Computed values

We ran r2SCAN+rVV10 on tris(acetylacetonato)rhodium adsorbed on a full inhibitor layer of aniline (bound by aniline → C6H6N* + ½ H2; 1.9 per nm²) on clean Ru(0001) (slab cell with a surface area of 1.57 nm²) (remark: not checked against measurements) and found that its adsorption energy of the intact molecule, negative when bound is -1.03 eV.
When bis(ethylbenzene)molybdenum adsorbed on bare C54-TiSi2(001) (1.57 nm² cell) is calculated with r2SCAN+rVV10 (remark: not checked against measurements; a structure isn't fully relaxed; the adsorbed molecule has a nearly broken bond; the slab has a lower form), the adsorption energy of the intact molecule, negative when bound is -2.78 eV.
When octylphosphonic acid adsorbed on a-HfO2 (6.7 OH/nm²) (slab cell with a surface area of 2.39 nm²) is calculated with rev-vdW-DF2//r2SCAN+rVV10 (remark: not checked against measurements; one patch of a glass that a learned potential made), the adsorption energy of the intact molecule, negative when bound is -2.06 eV.
When bis(acetylacetonato)dicarbonylruthenium adsorbed on clean (100) surface of TiN (slab cell with a surface area of 1.78 nm²) is calculated with r2SCAN+rVV10 (remark: not checked against measurements; the adsorbed molecule has a nearly broken bond), the adsorption energy of the intact molecule, negative when bound is -3.67 eV.
We ran optB88-vdW//r2SCAN+rVV10 on RuO4 adsorbed on bare WC(0001) with W termination (slab cell with a surface area of 0.88 nm²) (remark: not checked against measurements; a bond of the adsorbed molecule is much longer than in the gas; a lower, reacted state exists) and found that its adsorption energy of the intact molecule, negative when bound is -7.31 eV.
We ran optB88-vdW//r2SCAN+rVV10 on Mo(CO)6 adsorbed on a full inhibitor layer of octylphosphonic acid (bound by OctPO3H2 + OH* → PC8H18O3* + H2O; 4.1 per nm²), less one molecule per cell, on a-SiO2 (4.1 OH/nm²) (slab cell with a surface area of 1.45 nm²) (remark: not checked against measurements; one patch of a glass that a learned potential made; the reference layer relaxed to a lower form; the slab has a lower form) and found that its adsorption energy of the intact molecule, negative when bound is -0.70 eV.
When bis(ethylcyclopentadienyl)ruthenium adsorbed on Si0.5Ge0.5(100)(2×1) at 1 ML H coverage (one H on each dimer atom) (slab cell with a surface area of 1.22 nm²) is calculated with r2SCAN+rVV10 (remark: not checked against measurements; one random arrangement of the alloy), the adsorption energy of the intact molecule, negative when bound is -0.65 eV.
We ran r2SCAN+rVV10 on MoO2Cl2 adsorbed on a full inhibitor layer of pinacolborane (bound by HBpin → BC6H12O2* + ½ H2; 2.6 per nm²), less one molecule per cell, on clean Mo(110) (slab cell with a surface area of 1.54 nm²) (remark: not checked against measurements) and found that its adsorption energy of the intact molecule, negative when bound is -5.68 eV.
When H2O adsorbed on a full inhibitor layer of butyl(dimethylamino)dimethylsilane (bound by SiMe2(nBu)(NMe2) → SiC8H20N* + ½ H2; 2.0 per nm²) on clean W(110) (slab cell with a surface area of 1.48 nm²) is calculated with optB88-vdW//r2SCAN+rVV10 (remark: r2SCAN+rVV10 missed its lab check on layers' densities and losses), the adsorption energy of the intact molecule, negative when bound is -0.21 eV.
We ran r2SCAN+rVV10 on H2 adsorbed on AlN(0001), with NH2 on three in four of the top Al atoms and NH3 on the rest, carrying the product of N-H* + Ru(dmpd)2 → N-Ru(dmpd)* + Hdmpd (slab cell with a surface area of 1.00 nm²) (remark: not checked against measurements; the polar slab has an unscreened field; the precursor's own reaction is doubtful; the reference surface relaxed to a lower form) and found that its adsorption energy of the intact molecule, negative when bound is -0.07 eV.
When MoO2Cl2 adsorbed on a full inhibitor layer of butanethiol (bound by BuSH → C4H9S* + H*; 4.4 per nm²) on NiSi(010) without adsorbates, in the Pnma convention that takes b as the shortest axis (slab cell with a surface area of 1.13 nm²) is calculated with r2SCAN+rVV10 (remark: not checked against measurements; the slab has a lower form), the adsorption energy of the intact molecule, negative when bound is -0.87 eV.
When H2 adsorbed on amorphous Al2O3 with 7.2 OH per nm², carrying the product of O-H* + Ru(C6H6)(chd) → O-Ru(C6H6)(chd·H)* (1.11 nm² cell) is calculated with ωB97M-V//r2SCAN+rVV10 (remark: not checked against measurements; one patch of a glass that a learned potential made; the slab has a lower form), the adsorption energy of the intact molecule, negative when bound is -0.13 eV.
We ran r2SCAN+rVV10 on tetrakis(dimethylamido)hafnium adsorbed on a full inhibitor layer of butanethiol (bound by BuSH + OH* → C4H9S* + H2O; 5.8 per nm²) on hydroxylated (0001) surface of hexagonal La2O3 with 10.0 OH groups per nm² (slab cell with a surface area of 1.20 nm²) (remark: not checked against measurements; the slab has a lower form; the surface has many forms, and lower ones may exist) and found that its adsorption energy of the intact molecule, negative when bound is -0.63 eV.
When tricarbonyl(trimethylenemethane)ruthenium adsorbed on a full inhibitor layer of bis(dimethylamino)dimethylsilane (bound by SiMe2(NMe2)2 + H* → SiC4H12N* + C2H7N; 2.0 per nm²), less one molecule per cell, on a-MoO3 with 4.1 OH/nm² (Mo native oxide model) (slab cell with a surface area of 1.46 nm²) is calculated with r2SCAN+rVV10 (remark: not checked against measurements; one patch of a glass that a learned potential made; the reference layer relaxed to a lower form), the adsorption energy of the intact molecule, negative when bound is -0.87 eV.
We ran r2SCAN+rVV10 on tricarbonyl(trimethylenemethane)ruthenium adsorbed on a full inhibitor layer of ethanol (bound by EtOH + OH* → C2H5O* + H2O; 4.5 per nm²), less one molecule per cell, on monoclinic ZrO2(-111), hydroxylated (4.5 bridging OH per nm²) (slab cell with a surface area of 1.33 nm²) (remark: not checked against measurements) and found that its adsorption energy of the intact molecule, negative when bound is -0.85 eV.
We ran rev-vdW-DF2//r2SCAN+rVV10 on MoCl5 adsorbed on a full inhibitor layer of butanethiol (bound by BuSH + OH* → C4H9S* + H2O; 3.8 per nm²) on model Ru native oxide: disordered RuO2 overlayer on Ru(0001), 3.8 OH per nm² (slab cell with a surface area of 1.57 nm²) (remark: not checked against measurements; its electronic state is in doubt; one patch of a glass that a learned potential made; the adsorbed precursor is ionized, so this holds only at about one per cell) and found that its adsorption energy of the intact molecule, negative when bound is -1.09 eV.
When MoCl5 adsorbed on a full inhibitor layer of trimethoxy(propyl)silane (bound by Si(nPr)(OMe)3 + H* → SiC5H13O2* + CH4O; 2.0 per nm²) on OH-terminated a-WO3 (4.1 OH/nm²) as a model for tungsten native oxide (slab cell with a surface area of 1.46 nm²) is calculated with rev-vdW-DF2//r2SCAN+rVV10 (remark: not checked against measurements; one patch of a glass that a learned potential made), the adsorption energy of the intact molecule, negative when bound is -0.50 eV.
We ran rev-vdW-DF2//r2SCAN+rVV10 on methoxo(methyl)bis(methylcyclopentadienyl)hafnium adsorbed on a-Si2N2O with NH2, OH and NH surface densities of 1.7, 3.4 and 3.4 nm⁻² (slab cell with a surface area of 1.18 nm²) (remark: not checked against measurements; one patch of a glass that a learned potential made; the slab has a lower form) and found that its adsorption energy of the intact molecule, negative when bound is -1.04 eV.
When tricarbonyl(1,3-cyclohexadiene)ruthenium adsorbed on a full inhibitor layer of aniline (bound by aniline → C6H6N* + ½ H2; 5.4 per nm²), less one molecule per cell, on clean Cu(111) (slab cell with a surface area of 1.48 nm²) is calculated with rev-vdW-DF2//r2SCAN+rVV10 (remark: not checked against measurements), the adsorption energy of the intact molecule, negative when bound is -0.45 eV.
When bis(ethylcyclopentadienyl)ruthenium adsorbed on a full inhibitor layer of butanethiol (bound by BuSH → C4H9S* + ½ H2; 7.0 per nm²) on clean Rh(111) (slab cell with a surface area of 0.99 nm²) is calculated with rev-vdW-DF2//r2SCAN+rVV10 (remark: not checked against measurements; its electronic state is in doubt; r2SCAN+rVV10's magnetism here may be an artefact), the adsorption energy of the intact molecule, negative when bound is -0.53 eV.
We ran rev-vdW-DF2//r2SCAN+rVV10 on H2 adsorbed on amorphous TiO2 with 4.1 OH per nm², carrying the product of O-H* + Mo(NMe2)4 → O-Mo(NMe2)3* + HNMe2 (1.46 nm² cell) (remark: not checked against measurements; one patch of a glass that a learned potential made; the precursor's own reaction is doubtful) and found that its adsorption energy of the intact molecule, negative when bound is -0.05 eV.
We ran rev-vdW-DF2//r2SCAN+rVV10 on HfCl4 adsorbed on a full inhibitor layer of butanethiol (bound by BuSH → C4H9S* + ½ H2; 6.5 per nm²) on clean (110) surface of NiAl (slab cell with a surface area of 0.92 nm²) (remark: not checked against measurements) and found that its adsorption energy of the intact molecule, negative when bound is -0.30 eV.
When (2,4-dimethylpentadienyl)(ethylcyclopentadienyl)ruthenium adsorbed on bare cubic TaN(100), distorted (slab cell with a surface area of 1.54 nm²) is calculated with r2SCAN+rVV10 (remark: not checked against measurements; crowded by its periodic images; its electronic state is in doubt; the adsorbed molecule has a nearly broken bond; the ideal slab's distortion is peculiar to this cell), the adsorption energy of the intact molecule, negative when bound is -3.39 eV.
When MoO2Cl2 adsorbed on a full inhibitor layer of butanethiol (bound by BuSH + OH* → C4H9S* + H2O; 5.5 per nm²) on hydroxylated wurtzite ZnO(0001), with 5.6 bridging OH per nm² (1.44 nm² cell) is calculated with HSE06-D3(BJ)//r2SCAN+rVV10 (remark: not checked against measurements; the polar slab has an unscreened field), the adsorption energy of the intact molecule, negative when bound is -0.37 eV.